Simulation summary

Formula; Symmetry; Case; Method; Remark; Result
MoNbAl6; Cmmm, no. 65; -; r2SCAN-L; -; density of electronic states g(E) within roughly 0.2 eV on either side of the Fermi level 0.388 states/eV per atom
Ba2Br5; Ibam, no. 72; -; PET-MAD-S 1.6 (machine-learned potential); -; softest optical mode frequency at q = 0 (negative if unstable) 42.76 cm^-1
In4NP3; P3m1, no. 156; -; r²SCAN; -; "lattice parameter a 4.020 Å; length of lattice vector c 13.19 Å; theoretical density 5.093 g cm⁻³; average nearest-neighbour interatomic distance 2.406 Å"
AgBiSTe; R3m, no. 160; constrained to the NaBiSTe lattice; r²SCAN; doubtful; "mean high-frequency relative permittivity 15.14; mean long-wavelength refractive index 3.891"
Co4Ga3Ge; P4/mmm, no. 123; ε_[110] = +1%, uniaxial; PET-OMat-S (machine-learned potential); -; "E_strained − E_unstrained 0.428 meV/atom; uniaxial stress σ (positive in tension) 1.192 GPa"
Ag3AlGa2O6; C2/m, no. 12; -; r2SCAN+D3(BJ); -; "maximum zone-centre vibrational frequency of the computational cell 693.5 cm^-1; energy of mixing ΔE_mix (reference states: AgAlO2 and AgGaO2, both in space group R-3m) 4.175 meV/atom"
SrCaPt2Ga; Imm2, no. 44; -1.5% (010) biaxial strain; GGA-PBEsol; -; softest optical mode frequency at q = 0 (negative if unstable) 87.51 cm^-1
La3SnO; Pm-3m, no. 221; -1.6% (001) biaxial strain; SevenNet-0 (machine-learned potential); -; softest optical mode frequency at q = 0 (negative if unstable) 34.32 cm^-1
TiCuGaAl; Pmmm; on the lattice of HfCuGaAl; GGA-PBEsol; without LO-TO splitting; highest optical phonon frequency at Γ 310 cm^-1
NiSn; P63/mmc; -; LDA (VWN); -; "density of electronic states g(E) within roughly 0.2 eV on either side of the Fermi level 0.529 states/eV per atom; average band velocity magnitude at E_F 6.971 10⁵ m/s"
CsGaPH; P3m1, no. 156; -; HSE; -; electron effective mass 0.17 m_e
Cu2AlInW4O16; C2, no. 5; -; GGA-PBEsol; -; "direction-averaged hole mass m_h (harmonic mean) 2.084 m_e; polycrystalline shear modulus in the Voigt-Reuss-Hill approximation 57.16 GPa; aggregate Young's modulus Y (VRH) 152.2 GPa; maximum zone-centre vibrational frequency of the computational cell 861.3 cm^-1; energy of mixing ΔE_mix (reference states: CuInW2O8 and CuAlW2O8, both in space group C2/c) 14.51 meV/atom; Poisson's ratio (Voigt–Reuss–Hill average) 0.331"
MoAs2; C2/m, no. 12; -; PET-MAD-S 1.6 (machine-learned potential); without LO-TO splitting; highest optical phonon frequency at Γ 272 cm^-1
MoAl2; Pmmn, no. 59; -; r2SCAN+rVV10; -; density of electronic states g(E) within roughly 0.2 eV on either side of the Fermi level 0.301 states/eV per atom
OsTlOCl4; C2/m, no. 12; under biaxial strain of +3% in the (100) plane, other dimensions fixed; rVV10; -; "density of electronic states g(E) within roughly 0.2 eV on either side of the Fermi level 0.661 states/eV per atom; E_strained − E_unstrained 19.84 meV/atom; mean in-plane stress σ_∥ (positive = tensile) 4.298 GPa"
PbTa2O6; P4/mmm, no. 123; ε_[001] = +2.25%, uniaxial; r2SCAN+rVV10; -; "E_strained − E_unstrained 6.518 meV/atom; uniaxial stress σ (positive in tension) 6.405 GPa"
BaBi2O4; C2/m, no. 12; 1.5 GPa; HSE06+D3(BJ); -; computed lowest direct bandgap 3.614 eV
Pt7Ni; Fm-3m, no. 225; under biaxial strain of +2% in the (001) plane, other dimensions fixed; MEAM (force field); -; "E_strained − E_unstrained 19.83 meV/atom; mean in-plane stress σ_∥ (positive = tensile) 10.28 GPa"
FrRb3I4; Cmmm, no. 65; -; r²SCAN; -; direction-averaged hole mass m_h (harmonic mean) 1.233 m_e
BaSnF6; R-3m, no. 166; under uniaxial strain of +2% in the [11-20] direction, other dimensions fixed; GGA-PBEsol; -; "softest optical mode frequency at q = 0 (negative if unstable) -27.49 cm^-1; mean high-frequency relative permittivity 2.409; mean long-wavelength refractive index 1.552"
Pb6SSe5; C2/m, no. 12; -; SCAN+rVV10; -; V/N 28.4 Å³ per atom
half-Heusler ZrCoBi; -; ε_[110] = -1%, uniaxial; HSE; -; computed band gap E_g 1.26 eV
SrCaSn4Se6; C2/m, no. 12; -; r2SCAN+rVV10; -; direction-averaged hole mass m_h (harmonic mean) 0.159 m_e
Zr2ZnAl3; R-3m; -; r²SCAN; -; density of electronic states g(E) within roughly 0.2 eV on either side of the Fermi level 0.487 states/eV per atom